First-principles data

Compound  Space group  Functional  max. atomic spin moment m_s [Bohr magnetons]
Ba2MnO4  I4/mmm  PBEsol  2.551